Computed values

Crystal; Space group; Case; Method; Density of states within about 0.2 eV of the Fermi level [states/eV per atom]
Al₃Cu₂; P3̄m1; +1.6% uniaxial strain along [1-100]; SCAN; 0.244